Computed values

formula & symmetry & system & theory & phonon-limited resistivity at 300 K [μΩ cm] \\
\hline
Mo2W3C5 & Amm2 & in the Ta2W3C5 lattice & GGA-PBEsol & 11.8 \\
ScNi2P2 & I4/mmm & - & GGA-PBEsol & 16.2 \\
Hf2Ag & I4/mmm & - & r²SCAN & 18.2 \\
Zr2TaCN & C2 & - & r²SCAN & 46.9 \\
Ta4Al2CN & P-3m1 & - & r²SCAN & 20.1 \\
OsIr3 & Cmmm & - & r²SCAN & 7.2 \\
SrMgCuGa & R3m & - & r²SCAN & 23.9 \\
V3Nb & P4/mmm & in the V3W lattice & GGA-PBEsol & 29.2 \\
MgLu2Zn & Fm-3m & - & r²SCAN & 37.4 \\
Hf2CAs & R3m & - & GGA-PBEsol & 44.1 \\
CaHfCu2 & P4/mmm & - & GGA-PBEsol & 29.2 \\
ZrTi2TaGe2 & P4mm & - & GGA-PBEsol & 32.1 \\
ScTi3 & Cmcm & - & r²SCAN & 49.5 \\
TaGaAl2 & I4/mmm & - & r²SCAN & 21.8 \\
Mo6GeSi & Pm-3 & - & r²SCAN & 14.3 \\
ZrPd2Ga & P63/mmc & - & GGA-PBEsol & 26.0 \\